First-principles data

Hf solute atom in the [001]-tilt Σ5 (310) symmetric grain boundary of bcc Mo, substituting on the most compressed Mo site, one solute atom per 0.78 nm² by r2SCAN (remark: this method missed its lab check) → segregation energy from substitutional solution in bulk molybdenum (negative when the solute is bound) 0.11 eV